Calculated properties

adsorbed Si2H6 → adsorbed SiH3SiH2 + adsorbed H on Ni/Si-terminated NiSi(111) bearing 0.6 iPr-dad ligands per nm², 1.54 nm² cell, iPr-dad: 1,4-diisopropyl-1,4-diazabutadiene by r²SCAN+rVV10//rev-vdW-DF2 (remark: the same calculation in rev-vdW-DF2 missed its lab check on clean surfaces' barriers) → reverse barrier referenced to the products adsorbed separately 1.43 eV, apparent activation energy relative to the gas-phase reactant -0.57 eV
third intermediate in the aqueous cleavage of the Hf-O bond of Hf(OH)3-OTi(OH)3 (a cluster model of doped or mixed HfO2) by HF2⁻, 3 further explicit waters, etchant at 1 mol/L, a path on which the metal first binds the new group; at this point: with the bond whole and a new group other than water on the metal by ωB97M-V/SMD//B3LYP-D4 → Wiberg bond index of the Hf–O bond to the leaving group 0.51
rutile TiO2 [P42/mnm], Co on Ti's site, charge 0, spin 1/2, about C1 symmetry, nucleus: O with 1 Co at 1.89 Å and 2 Ti at 1.92 to 1.98 Å, 1.89 Å from the atom with the most spin, mean of 3 alike by HSE06 hybrid DFT (remark: a lower, rearranged state exists) → Fermi contact hyperfine coupling a_iso of ¹⁷O -1.08 MHz, ¹⁷O dipolar hyperfine coupling T (A∥ = a_iso + 2T) 7.40 MHz, CQ(¹⁷O) -5.73 MHz, ηQ 0.46, Voronoi spin population of the atom -0.021 electrons, p-orbital spin population in the atom's PAW sphere -0.019 electrons
rutile germanium oxide, cobalt incorporated on the germanium sublattice (Co_{Ge}), charge 0, spin 1/2, about D2h symmetry, nucleus: O with 3 Ge at 1.87 to 1.94 Å, 4.3 Å from the atom with the most spin, mean of 2 alike by DD-PBE0 on HSE06 geometries → Fermi contact hyperfine coupling a_iso of ¹⁷O 0.46 MHz, ¹⁷O dipolar hyperfine coupling T (A∥ = a_iso + 2T) 0.75 MHz, CQ(¹⁷O) 8.24 MHz, Voronoi spin population of the atom -0.004 electrons
Co impurity at the Σ17 (410)/[001] symmetric tilt boundary of fcc Cu, substituting for Cu, 1.26 solute atoms per nm² by DFT-LDA → Co dopant magnetic moment 1.55 μB
amorphous SiO2 with 4.1 OH groups/nm², C atom (in C4H10AlO; bonded to 3 H and C; one of 2 alike) of the adsorbed product of the step O-H* + AlMe2(OiPr) → O-AlMe(OiPr)* + CH4, coverage 0.69 per nm² by r²SCAN ΔSCF on r²SCAN+rVV10 geometries (remark: not checked against measurements; one small patch, and a learned potential made the glass; the surface is metastable, as it has a lower form; the product may have lower forms) → chemical shift of the C 1s binding energy against C with 3 H and one C as neighbours in the free AlMe2(OiPr) molecule -0.19 eV, initial-state part of the C 1s shift (relative to C bonded to 3 H and C in gaseous AlMe2(OiPr)) 0.32 eV, final-state shift ΔEf of the C 1s level relative to C bonded to 3 H and C in gaseous Me2Al(O-i-Pr) -0.51 eV
cubic ruthenium monoaluminide [Pm-3m], atomic chlorine adsorbed on the (110) surface, unreconstructed, with the step along [1-11], on the vicinal (5 4 -1) surface with terraces 10.9 Å wide, one Cl per 10.3 Å of step, with Cl at the step, bonded to 1 Ru of the step's foot, 1 Ru of the terrace and 1 Ru of the step's edge by GGA-PBEsol (remark: not checked against measurements) → energy relative to the most stable terrace site -0.10 eV
scandium diffusion along the (10-12)[1-210] symmetric tilt grain boundary in hexagonal close-packed ruthenium by GGA-PBEsol (remark: the same calculation in r2SCAN missed its lab check) → energy of the segregated solute minus that at its most stable site in bulk Ru -0.88 eV